Within r2SCAN, Au5In2Al (space group Cm, no. 8) is found to have a crystal density of 13.1 g/cm^3.